Computed values

[DFT (LDA)] (Zn, Mo)-codoped w-GaN with Zn on 12.5% and Mo on 4.17% of cation sites, 0 GPa, Ga40Zn6Mo2N48 quasirandom supercell, single configuration (remark: not checked against measurements; the gap is narrow, which makes responses unsure): ε⊥(0) relative to c at fixed strain = 11.68, εzz (static, z ∥ c) at constant strain = 13.76
[DFT-PBEsol] GaN (wurtzite), Gd content 8.33% of cation sites, (0001) thin film under -3% biaxial strain, one quasirandom Ga44Gd4N48 supercell (remark: not checked against measurements): ε⊥(0) relative to c at fixed strain = 10.18, εzz (static, z ∥ c) at constant strain = 11.67
[DFT-PBEsol] GaN (wurtzite), B content 4.17% of cation sites, (0001) thin film under +3% biaxial strain, one quasirandom Ga46B2N48 supercell (remark: not checked against measurements): ε⊥(0) relative to c at fixed strain = 11.40, εzz (static, z ∥ c) at constant strain = 11.65
[DFT-PBEsol] wurtzite GaN with 18.8% Be on the cation sublattice compensated by V_N on 6.25% of N sites, 0 GPa, Ga39Be9N45 quasirandom supercell, single configuration (remark: not checked against measurements): ε⊥(0) relative to c at fixed strain = 9.70, εzz (static, z ∥ c) at constant strain = 10.96
[r2SCAN+rVV10] AlN (wurtzite), La content 16.7% of cation sites, (0001) thin film under -1% biaxial strain, one quasirandom Al40La8N48 supercell (remark: not checked against measurements): ε⊥(0) relative to c at fixed strain = 11.06, εzz (static, z ∥ c) at constant strain = 13.02
[DFT-HSE06] (Zn, Si)-codoped w-Al0.67Sc0.33N with Zn on 8.33% and Si on 8.33% of cation sites, 0 GPa, Al24Sc16Si4Zn4N48 quasirandom supercell, single configuration: ε⊥(0) relative to c at fixed strain = 9.65, εzz (static, z ∥ c) at constant strain = 13.57
[r2SCAN+rVV10] (Mg, Hf)-codoped w-GaN with Mg on 8.33% and Hf on 8.33% of cation sites, (0001) thin film under +2% biaxial strain, one quasirandom Ga40Mg4Hf4N48 supercell (remark: not checked against measurements): ε⊥(0) relative to c at fixed strain = 10.47, εzz (static, z ∥ c) at constant strain = 12.52
[DFT (LDA)] wz-ZnO, film orientation (0001), biaxial strain ε = -2% (remark: not checked against measurements): ε⊥(0) relative to c at fixed strain = 9.14, εzz (static, z ∥ c) at constant strain = 9.73
[DFT-r2SCAN] GaN (wurtzite), Y content 33.3% of cation sites, 0 GPa, Ga32Y16N48 quasirandom supercell, single configuration (remark: not checked against measurements): ε⊥(0) relative to c at fixed strain = 11.66, εzz (static, z ∥ c) at constant strain = 15.17
[DFT-PBEsol] GaN (wurtzite), Sc content 50% of cation sites, (0001) thin film under -3% biaxial strain, one quasirandom Ga24Sc24N48 supercell (remark: not checked against measurements): ε⊥(0) relative to c at fixed strain = 11.33, εzz (static, z ∥ c) at constant strain = 13.51
[r2SCAN+rVV10] layer-ordered wurtzite AlN with In on 8.33% of cation sites, filling one basal plane after the next adjacent one, relaxed lattice, Al44In4N48 simulation cell: ε⊥(0) relative to c at fixed strain = 8.10, εzz (static, z ∥ c) at constant strain = 9.40
[DFT-HSE06] layer-ordered wurtzite AlN with B on 25% of cation sites, filling one basal plane after the next adjacent one, relaxed lattice, Al36B12N48 simulation cell: ε⊥(0) relative to c at fixed strain = 7.91, εzz (static, z ∥ c) at constant strain = 8.88